Simulation summary

Ba2GaAl4Si3 (barium gallium aluminum silicide) (P-4m2, No. 115) by HSE → density of states within about 0.4 eV of the Fermi energy 0.299 states/eV per atom
Ba-Rh-Al compound BaRhAl6 (P4/mmm, No. 123) by BLYP → density of states within about 0.4 eV of the Fermi energy 0.383 states/eV per atom
Mn3Al2B2 (manganese aluminum boride) (Cmmm, No. 65), neutral Mn monovacancy (6-fold site), 35-atom cell by GGA-PBEsol → density of states within about 0.4 eV of the Fermi energy 0.595 states/eV per atom, spin polarisation near the Fermi level -29.42 %, M_tot per cell 7.436 μB, largest single-site spin moment (m_max) 2.001 μB
MgMoFe4 (F-43m), neutral H interstitial, 24-atom cell by r²SCAN (remark: doubtful) → density of states within about 0.4 eV of the Fermi energy 0.642 states/eV per atom, spin polarisation near the Fermi level 21.29 %, M_tot per cell 32.05 μB, largest single-site spin moment (m_max) 2.577 μB
Pd5BiAs (palladium bismuth arsenide) (P4/mmm, No. 123), neutral antisite Bi on the Pd sublattice (11-fold site), 28-atom cell by DFT-LDA → density of states within about 0.4 eV of the Fermi energy 0.525 states/eV per atom
ordered Zr0.625Ti0.375N (Cmm2, No. 35) by r²SCAN → density of states within about 0.4 eV of the Fermi energy 0.378 states/eV per atom
V2GaC MAX phase, Cu-on-Ga substitution, 1 in 8 by r2SCAN+rVV10 → density of states within about 0.4 eV of the Fermi energy 0.559 states/eV per atom
ZrV2Ge2 (P4/mbm) by DFT-LDA → density of states within about 0.4 eV of the Fermi energy 0.721 states/eV per atom
Co-Cu compound Co7Cu3 (P-6m2, No. 187), Ag-on-Cu substitution (site 2 of 2), 11.1% Ag by r²SCAN → density of states within about 0.4 eV of the Fermi energy 0.677 states/eV per atom, spin polarisation near the Fermi level -61.11 %, M_tot per cell 37.01 μB, largest single-site spin moment (m_max) 1.881 μB
ZrI2Cl (Amm2, No. 38), S-on-I substitution (site 2 of 3), 1 in 16 by rVV10 → density of states within about 0.4 eV of the Fermi energy 0.420 states/eV per atom
Ta-Cr compound Ta4Cr3 (P6/mmm, No. 191), neutral Cr monovacancy, 28-atom cell by WC → density of states within about 0.4 eV of the Fermi energy 1.010 states/eV per atom
Y2CdGe2 (yttrium cadmium germanide) (P4/mbm, No. 127), Ga-on-Cd substitution, 1 in 6 by HSE → density of states within about 0.4 eV of the Fermi energy 0.231 states/eV per atom
V-Al compound V7Al (R-3m, No. 166), Si-on-Al substitution, 1 in 4 by r2SCAN+D3(BJ) → density of states within about 0.4 eV of the Fermi energy 1.242 states/eV per atom
Sc-Zn-Ga compound Sc3Zn2Ga (P4/mmm, No. 123) by HISS → density of states within about 0.4 eV of the Fermi energy 0.454 states/eV per atom
Mg-Sc-Ir-Ni compound MgScIrNi (F-43m, No. 216), Pt-on-Ir substitution, 1 in 8 by r²SCAN → density of states within about 0.4 eV of the Fermi energy 0.427 states/eV per atom
Zr-Co compound Zr2Co (I4/mcm, No. 140) by r²SCAN → density of states within about 0.4 eV of the Fermi energy 1.023 states/eV per atom, Hill-averaged shear modulus GH 25.17 GPa, aggregate Young's modulus Y (VRH) 70.66 GPa, elastic stiffness constant C11 167.5 GPa, elastic stiffness constant C12 156.2 GPa, elastic stiffness constant C13 71.76 GPa